DFT results

We ran DFT-r2SCAN on the (301) face of tetragonal Ag4Au4As in I4/mmm, #139 (slab: large) and found that its adsorption energy of COOH by r2SCAN is -0.54 eV, its adsorption energy of HCOO by r2SCAN is -0.88 eV and its adsorption energy of COOH less that of HCOO by r2SCAN is 0.33 eV.
We ran DFT-r2SCAN on the (100) face of orthorhombic AgPSe in Pnma, #62 and found that its adsorption energy of COOH by r2SCAN is 0.20 eV, its adsorption energy of HCOO by r2SCAN is -0.30 eV and its adsorption energy of COOH less that of HCOO by r2SCAN is 0.5 eV.
When the (0001) face of rhombohedral Mn2Fe6AuN9 in R-3m, #166 (slab: large) is calculated with DFT-r2SCAN, the adsorption energy of COOH by r2SCAN is -1.52 eV, the adsorption energy of HCOO by r2SCAN is -1.74 eV and the adsorption energy of COOH less that of HCOO by r2SCAN is 0.22 eV.
When the (112) face of tetragonal Ba2Ag5Ga3 in P-4m2, #115 is calculated with DFT-r2SCAN, the adsorption energy of COOH by r2SCAN is -1.58 eV, the adsorption energy of HCOO by r2SCAN is -2.57 eV and the adsorption energy of COOH less that of HCOO by r2SCAN is 0.99 eV.
When the (10-10) face of hexagonal WSe in P63/m, #176 (slab: large) is calculated with DFT-r2SCAN, the adsorption energy of COOH by r2SCAN is 0.15 eV, the adsorption energy of HCOO by r2SCAN is -0.14 eV and the adsorption energy of COOH less that of HCOO by r2SCAN is 0.29 eV.
We ran DFT-r2SCAN on the (110) surface of CoGe2 in I4/mcm (slab: large) and found that its adsorption energy of COOH by r2SCAN is -0.59 eV, its adsorption energy of HCOO by r2SCAN is -1.21 eV and its adsorption energy of COOH less that of HCOO by r2SCAN is 0.62 eV.
We ran DFT-r2SCAN on the (001) face of monoclinic Ag7Ga6Te13 in C2, #5 and found that its adsorption energy of COOH by r2SCAN is -0.03 eV, its adsorption energy of HCOO by r2SCAN is -0.78 eV and its adsorption energy of COOH less that of HCOO by r2SCAN is 0.75 eV.
When the (110) face of orthorhombic Pd2Cd3In2 in Ibam, #72 (slab: large) is calculated with DFT-r2SCAN, the adsorption energy of COOH by r2SCAN is -0.69 eV, the adsorption energy of HCOO by r2SCAN is -1.34 eV and the adsorption energy of COOH less that of HCOO by r2SCAN is 0.64 eV.
We ran DFT-r2SCAN on the (0001) face of rhombohedral MnFe3AuN4 in R3m, #160 (slab: large) and found that its adsorption energy of COOH by r2SCAN is -1.56 eV, its adsorption energy of HCOO by r2SCAN is -0.72 eV and its adsorption energy of COOH less that of HCOO by r2SCAN is -0.84 eV.
When the (110) face of cubic LiNiIrSi in F-43m, #216 is calculated with DFT-r2SCAN, the adsorption energy of COOH by r2SCAN is -2.17 eV, the adsorption energy of HCOO by r2SCAN is -2.18 eV and the adsorption energy of COOH less that of HCOO by r2SCAN is 0.01 eV.
When the (101) face of tetragonal TiAs2 in I4/mcm, #140 (slab: large) is calculated with DFT-r2SCAN, the adsorption energy of COOH by r2SCAN is -0.90 eV, the adsorption energy of HCOO by r2SCAN is -1.39 eV and the adsorption energy of COOH less that of HCOO by r2SCAN is 0.49 eV.
We ran DFT-r2SCAN on the (0001) face of rhombohedral AgBi2Te4 in R-3m, #166 and found that its adsorption energy of COOH by r2SCAN is -0.01 eV.
We ran DFT-r2SCAN on the (001) face of monoclinic Ni12Au7Ga4 in C2/m, #12 and found that its adsorption energy of COOH by r2SCAN is -0.93 eV, its adsorption energy of HCOO by r2SCAN is -0.91 eV and its adsorption energy of COOH less that of HCOO by r2SCAN is -0.02 eV.
When the (0001) surface of Sr2Ag7Se6 in P-31m (slab: large) is calculated with DFT-r2SCAN, the adsorption energy of COOH by r2SCAN is -0.56 eV, the adsorption energy of HCOO by r2SCAN is 0.33 eV and the adsorption energy of COOH less that of HCOO by r2SCAN is -0.89 eV.
When the (110) surface of Ni3In3Ga4 in Im-3m (slab: large) is calculated with DFT-r2SCAN, the adsorption energy of COOH by r2SCAN is -1.18 eV, the adsorption energy of HCOO by r2SCAN is -1.85 eV and the adsorption energy of COOH less that of HCOO by r2SCAN is 0.67 eV.